{"formula": "Ag2O6WZr", "sg": "R3", "xc": "CHGNet 0.3.0+D3(BJ) (machine-learned potential)", "C11 [GPa]": 145.8, "C12 [GPa]": 108.9, "C13 [GPa]": 53.10, "C33 [GPa]": 49.50, "C44 [GPa]": -4.06}